Simulation summary

crystal	space group	system	method	energy of formation of the defect with the Fermi energy at the gap centre, in the growth limit that favours it [eV]	formation energy of the interstitial with the Fermi level at midgap, referenced to the pure element [eV]
Cu2ZnGeTe3S	Cm	interstitial Na	the study of a defect (r2SCAN+rVV10, against HSE06's band edges)	1.29	-0.46
zinc-blende carborundum	-	Fe interstitial defect	the study of a defect (r2SCAN, against HSE06's band edges, with one trapped carrier's self-interaction removed)	4.85	4.76
In5SnSb3Te	P1, triclinic	Zn interstitial defect	the study of a defect (r2SCAN+rVV10, against HSE06's band edges)	1.39	1.20
In3AlAs4	P-43m, cubic	Cu interstitial defect	the study of a defect (r2SCAN+rVV10, against HSE06's band edges)	0.96	0.96